| formula | symmetry | functional | reflectance at 450 nm [%] | reflectance at 550 nm [%] | reflectance at 633 nm [%] | reflectance at 650 nm [%] |
|---|---|---|---|---|---|---|
| Sc3Pd2Ga | P4/mmm, #123 | r2SCAN meta-GGA | 35 | 46 | 51 | 53 |
| BaMg2Ag | Cmcm, #63 | r2SCAN meta-GGA | 72 | 63 | 55 | 55 |
| La2Rh5P2 | P4/mmm, #123 | r2SCAN meta-GGA | 49 | 54 | 55 | 55 |
| Zr5Si3N | P6_3/mcm, #193 | r2SCAN meta-GGA | 48 | 47 | 48 | 48 |
| Sc4TaRu5 | P4/mmm | r2SCAN meta-GGA | 46 | 45 | 50 | 51 |
| ZrAu3Zn | C2/m, #12 | r2SCAN meta-GGA | 52 | 54 | 54 | 54 |
| LaFe2B2 | I4/mmm, #139 | r2SCAN meta-GGA | 47 | 45 | 43 | 44 |
| Ca2La3Ni2 | C2/m, #12 | r2SCAN meta-GGA | 54 | 56 | 58 | 59 |